Simulation summary

## K3ScSi2O7 (P63/mmc, hexagonal)
r²SCAN+rVV10 results
magnetic moment: 0.00 μB/atom

## CoNiGa2 (Fm-3m, cubic)
r2SCAN meta-GGA results
magnetic moment: 0.34 μB/atom

## Pb2ZrS4 (Pbam, orthorhombic)
r²SCAN+rVV10 results
magnetic moment: 0.00 μB/atom

## Sc2TiO5 (Pnma, orthorhombic)
r2SCAN meta-GGA results
magnetic moment: 0.00 μB/atom

## Li2BaMg(PO4)2 (P-3, trigonal)
r2SCAN meta-GGA results
magnetic moment: 0.00 μB/atom

## B2 ScCd (Pm-3m, cubic)
r2SCAN meta-GGA results
magnetic moment: 0.00 μB/atom

## Mg3Ir (P63/mmc, hexagonal)
BEEF-vdW results
magnetic moment: 0.00 μB/atom

## rock salt SnTe
r²SCAN+rVV10 results
magnetic moment: 0.00 μB/atom